{"formula": "tetragonal Hf4ZnGa", "sg": "No. 97", "xc": "AM05", "energy of formation [eV per atom]": -0.28}
{"formula": "chalcopyrite CuTlTe2", "xc": "PET-MAD-S 1.6 (machine-learned potential)", "energy of formation [eV per atom]": -0.20, "expt.": "CuTlTe2 (phase not stated): formation enthalpy = -72.6 kJ/mol (298 K, EMF)"}